{"formula": "annealed N adlayer on CsCl-type NiAl(110), randomly deposited, areal density 6.5 atoms/nm²", "case": "average of 2 samples, 93 Å² surface supercell", "xc": "r2SCAN", "remark": "some of the deposited atoms didn't stay", "mean interatomic distance of bonded Al–N pairs linking added atoms and substrate [Å]": 1.86, "mean interatomic distance of bonded Ni–N pairs linking added atoms and substrate [Å]": 1.94}
{"formula": "annealed N adlayer on CsCl-type IrAl(110), randomly deposited, areal density 7.9 atoms/nm²", "case": "average of 2 samples, 101 Å² surface supercell", "xc": "r2SCAN", "mean interatomic distance of bonded Al–N pairs linking added atoms and substrate [Å]": 1.86, "mean interatomic distance of bonded Ir–N pairs linking added atoms and substrate [Å]": 2.11}
{"formula": "Al-terminated CsCl-type NiAl(100) under a thin melt-quenched Si3N4 layer", "case": "overlayer of 48 atoms/nm², configurational average (n = 2), 131 Å² surface supercell", "xc": "r2SCAN", "remark": "a learned potential made the layer", "mean interatomic distance of bonded Al–N pairs linking added atoms and substrate [Å]": 1.95, "mean interatomic distance of bonded Al–Si pairs linking added atoms and substrate [Å]": 2.63, "mean interatomic distance of bonded Ni–N pairs linking added atoms and substrate [Å]": 2.07}
{"formula": "NiAl(110) (CsCl structure type) covered by a thin melt-quenched TaN overlayer", "case": "overlayer of 43 atoms/nm², configurational average (n = 2), 93 Å² surface supercell", "xc": "r2SCAN", "remark": "a learned potential made the layer", "mean interatomic distance of bonded Al–N pairs linking added atoms and substrate [Å]": 2.04, "mean interatomic distance of bonded Al–Ta pairs linking added atoms and substrate [Å]": 2.96, "mean interatomic distance of bonded Ni–N pairs linking added atoms and substrate [Å]": 2.04, "mean interatomic distance of bonded Ni–Ta pairs linking added atoms and substrate [Å]": 2.84}
{"formula": "D022 Al3Ti(112) with one adsorbed N atom per cell", "case": "A = 110 Å² per surface cell", "xc": "r2SCAN", "mean interatomic distance of bonded Al–N pairs linking added atoms and substrate [Å]": 1.87, "mean interatomic distance of bonded Ti–N pairs linking added atoms and substrate [Å]": 1.83}
{"formula": "RhAl(110) (CsCl structure type) covered by a thin melt-quenched TaN overlayer", "case": "overlayer of 44 atoms/nm², configurational average (n = 2), 100 Å² surface supercell", "xc": "r2SCAN", "remark": "a learned potential made the layer", "mean interatomic distance of bonded Al–N pairs linking added atoms and substrate [Å]": 2.11, "mean interatomic distance of bonded Al–Ta pairs linking added atoms and substrate [Å]": 3.01, "mean interatomic distance of bonded Rh–Ta pairs linking added atoms and substrate [Å]": 2.81}
{"formula": "Al-terminated θ-CuAl2(001) under a thin melt-quenched TiN layer", "case": "overlayer of 44 atoms/nm², configurational average (n = 2), 144 Å² surface supercell", "xc": "r2SCAN", "remark": "a learned potential made the layer", "mean interatomic distance of bonded Al–N pairs linking added atoms and substrate [Å]": 1.98, "mean interatomic distance of bonded Al–Ti pairs linking added atoms and substrate [Å]": 2.94, "mean interatomic distance of bonded Cu–Ti pairs linking added atoms and substrate [Å]": 3.23}